Computed values

According to DFT-r2SCAN, AsSbSc<sub>2</sub> (R-3m, rhombohedral) ((10-10) biaxial strain, ε = -0.75%) has an electronic density of states near the Fermi level (within about 0.2 eV) of 0.150 states/eV per atom, a mean magnitude of the group velocity on the Fermi surface of 6.741 10⁵ m/s, a strain energy of 1.359 meV atom⁻¹ and an average in-plane stress (σ<sub>xx</sub> + σ<sub>yy</sub>)/2 (tensile > 0) of -1.151 GPa.
At the DFT-PBEsol level, CaIn<sub>4</sub>Ti<sub>2</sub> (I4/mmm, tetragonal) shows an electronic density of states near the Fermi level (within about 0.2 eV) of 0.892 states/eV per atom, a G<sub>Hill</sub> of 43.64 GPa, a Hill-averaged Young's modulus of 110.0 GPa, an elastic stiffness c11 of 118.3 GPa, an elastic stiffness c12 of 63.81 GPa and an elastic stiffness c13 of 51.67 GPa.